Calculated properties

LDA (VWN) predicts that Au substituting for Pd in B2 PdAl [Pm-3m] (1 in 16) has a DOS near E_F (about ±0.4 eV) of 0.330 states/eV per atom. DFT-HSE06 gives a neutral vacant Ge site in tetragonal ordered LaFeGe0.5Si0.5 [#99] (24-atom simulation cell) a DOS near E_F (about ±0.4 eV) of 0.621 states/eV per atom.